Calculations on Zr(CH3C(CH2)CH3)Br3 adsorbed on Al-terminated D023-ZrAl3(110) with rev-vdW-DF2 yield a shortest bond from adsorbate Zr to surface Al of 2.88 Å, a shortest bond from adsorbate Zr to surface Zr of 3.01 Å, a shortest bond from adsorbate Br to surface Al of 2.57 Å, a shortest bond from adsorbate C to surface Al of 2.09 Å, a longest Zr-Br bond length within the adsorbate of 2.72 Å and a Zr-C bond length within the adsorbate of 2.57 Å.